r2SCAN+rVV10 gives one Ni atom adsorbed on the Cu(100) slab with an applied equibiaxial tensile strain of 3% a ΔE for adatom–surface atom exchange of -0.300 eV.